At the DFT-r2SCAN level, C on O's site next to Si on Hf's site in HfO2 in Pca21 (charge -2, at a 4-fold site of O, C1 symmetry, local vibrational mode: the 2nd highest of 2) (remark: its lab check passed, but had no case like this; may lie within the host's longitudinal optical band) shows an isotope shift of the harmonic wavenumber (³⁰Si in place of ²⁸Si at the defect's Si) of -3.8 cm-1 and an isotope shift of the harmonic wavenumber (¹³C in place of ¹²C at the defect's C) of -2.6 cm-1.
According to DFT-r2SCAN, a nearest-neighbor C_Si–C_Si pair in 3C-carborundum in F-43m, no. 216 (3C polytype, charge +2, Cs symmetry, local vibrational mode: the 3rd highest of 6) (remark: the structure may be metastable in r2SCAN; may lie within the host's longitudinal optical band) has an isotope shift of the harmonic wavenumber (¹³C in place of ¹²C at both of the defect's C) of -20.0 cm-1.
At the DFT-r2SCAN level, a nearest-neighbor P_N–B_Ga pair in wurtzite gallium mononitride in P6_3mc, no. 186 (charge 0, Cs symmetry, local vibrational mode: the 5th highest of 7, in a phonon gap) (remark: its lab check passed, but had no case like this) shows an isotope shift of the harmonic wavenumber (¹⁰B in place of ¹¹B at the defect's B) of 2.4 cm-1.
According to DFT-r2SCAN, a nearest-neighbor C_i–Sn_Si pair in c-elemental silicon (charge -1, Cs symmetry, local vibrational mode: the highest of 4 found about its light atoms) (remark: the defect has a further local mode, which wasn't calculated) has an isotope shift of the harmonic wavenumber (¹³C in place of ¹²C at the defect's C) of -33.4 cm-1.
According to DFT-r2SCAN, a nearest-neighbor V_Y–N_O pair in bixbyite yttrium sesquioxide (charge +4, C1 symmetry, local vibrational mode: the 6th highest of 6, mostly of atoms other than the defect's N) (remark: its lab check passed, but had no case like this) has an isotope shift of the harmonic wavenumber (¹⁵N in place of ¹⁴N at the defect's N) of -1.8 cm-1.
At the DFT-r2SCAN level, Na on Zn's site next to S on O's site in wurtzite ZnO in P63mc (charge +3, C1 but nearly Cs symmetry, local vibrational mode: the 3rd highest of 6 found about its light atoms, mostly of atoms other than the defect's S, in a phonon gap) (remark: its lab check passed, but had no case like this; further local modes may be missing) shows an isotope shift of the harmonic wavenumber (³⁴S in place of ³²S at the defect's S) of -0.6 cm-1.
According to DFT-r2SCAN, Si on La's site next to interstitial H in hexagonal La2O3 in P-3m1 (charge -2, C1 symmetry, local vibrational mode: the 4th highest of 5, mainly a stretch of O-Si) (remark: its lab check passed, but had no case like this; the structure may be metastable in r2SCAN) has an isotope shift of the harmonic wavenumber (³⁰Si in place of ²⁸Si at the defect's Si) of -6.9 cm-1 and an isotope shift of the harmonic wavenumber (¹⁸O in place of ¹⁶O at an O 1.71 Å from the defect's Si) of -20.9 cm-1.
At the DFT-r2SCAN level, C on O's site next to Y on Zr's site in monoclinic ZrO2 in P21/c (charge +2, at a 3-fold site of O, C1 symmetry, local vibrational mode: the highest of 2, mainly a stretch of O-C) (remark: its lab check passed, but had no case like this) shows an isotope shift of the harmonic wavenumber (¹³C in place of ¹²C at the defect's C) of -25.6 cm-1 and an isotope shift of the harmonic wavenumber (¹⁸O in place of ¹⁶O at an O 1.37 Å from the defect's C) of -20.3 cm-1.
According to DFT-r2SCAN, C on S's site next to C on S's site in 2H-WS2 in P63/mmc (2H polytype, at the measured lattice, charge -1, D3h symmetry, local vibrational mode: the 2nd highest of 5, shared by the defect's C and C, 2-fold degenerate) has an isotope shift of the harmonic wavenumber (¹³C in place of ¹²C at both of the defect's C) of -26.9 cm-1.
At the DFT-r2SCAN level, Mg on Al's site next to interstitial H in wurtzite AlN in P63mc (charge 0, Cs symmetry, local vibrational mode: the highest of 3, mainly a stretch of N-H) shows an isotope shift of the harmonic wavenumber (D in place of the defect's H) of -876.3 cm-1, a harmonic H/D wavenumber ratio (D in place of the defect's H) of 1.370 and an isotope shift of the harmonic wavenumber (¹⁵N in place of ¹⁴N at an N 1.03 Å from the defect's H) of -6.8 cm-1.
At the DFT-r2SCAN level, a nearest-neighbor H_i–Ti_Mg pair in rock-salt magnesium monoxide (charge +1, C3v symmetry, local vibrational mode: the highest of 2, mainly a stretch of Ti-H) shows an isotope shift of the harmonic wavenumber (D in place of the defect's H) of -604.5 cm-1 and a harmonic H/D wavenumber ratio (D in place of the defect's H) of 1.397.
At the DFT-r2SCAN level, a nearest-neighbor C_i–S_C pair in diamond (carbon) (charge +2, C1 symmetry, local vibrational mode: the 3rd highest of 3 found about its light atoms, mostly of atoms other than the defect's C) shows an isotope shift of the harmonic wavenumber (¹³C in place of ¹²C at the defect's C) of -3.6 cm-1.
According to DFT-r2SCAN, a nearest-neighbor H_i–S_P pair in zinc-blende indium monophosphide (charge 0, C3v symmetry, local vibrational mode: the highest of 4 found about its light atoms, mainly a stretch of In-H) (remark: the structure may be metastable in r2SCAN; rough, as the stretch pulls hard on its neighbours) has an isotope shift of the harmonic wavenumber (D in place of the defect's H) of -387.7 cm-1 and a harmonic H/D wavenumber ratio (D in place of the defect's H) of 1.409.
At the DFT-r2SCAN level, a nearest-neighbor Si_N–Mg_Si pair in beta-trisilicon tetranitride in P6_3/m, no. 176 (charge -1, C1 symmetry, local vibrational mode: the 4th highest of 6, mostly of atoms other than the defect's Mg, in a phonon gap) (remark: its lab check passed, but had no case like this; the structure may be metastable in r2SCAN) shows an isotope shift of the harmonic wavenumber (²⁶Mg in place of ²⁴Mg at the defect's Mg) of -1.2 cm-1 and an isotope shift of the harmonic wavenumber (¹⁵N in place of ¹⁴N at an N 1.92 Å from the defect's Mg) of -12.0 cm-1.
At the DFT-r2SCAN level, a nearest-neighbor Ti_In–Si_In pair in bixbyite diindium trioxide (charge +2, C1 symmetry, local vibrational mode: the 2nd highest of 5 found about its light atoms, mainly a stretch of O-Si) (remark: its lab check passed, but had no case like this) shows an isotope shift of the harmonic wavenumber (³⁰Si in place of ²⁸Si at the defect's Si) of -8.0 cm-1 and an isotope shift of the harmonic wavenumber (¹⁸O in place of ¹⁶O at an O 1.69 Å from the defect's Si) of -19.7 cm-1.
According to DFT-r2SCAN, a nearest-neighbor La_Zr–C_O pair in ordered Hf0.5Zr0.5O2 in Pc, no. 7 (polar orthorhombic phase, Hf and Zr in alternate (001) planes, charge -1, at a 4-fold site of O, C1 symmetry, local vibrational mode: the only one, an asymmetric Hf-C-Zr stretch) (remark: its lab check passed, but had no case like this) has an isotope shift of the harmonic wavenumber (¹³C in place of ¹²C at the defect's C) of -29.1 cm-1.
According to DFT-r2SCAN, a nearest-neighbor C_As–As_Ga pair in zinc-blende gallium monoarsenide in F-43m, no. 216 (charge +1, C3v symmetry, local vibrational mode: the highest of 2, 2-fold degenerate) has an isotope shift of the harmonic wavenumber (¹³C in place of ¹²C at the defect's C) of -19.2 cm-1.